Simulation summary

When a rhombohedral CoRu(11$\bar{2}$0) slab (space group R$\bar{3}$m) (5.2 Å slab) is calculated with DFT (PBEsol) (remark: not the ground state), the N(E) within ~0.2 eV of E$_F$ is 1.513 states/eV per atom, the spin polarization around the Fermi energy is -4.06 % and the maximum local spin moment is 1.517 μB. We ran DFT (PBEsol) on a rhombohedral WTiCP(11$\bar{2}$0) slab (space group R3m) (7.8 Å slab) and found that its N(E) within ~0.2 eV of E$_F$ is 0.585 states/eV per atom.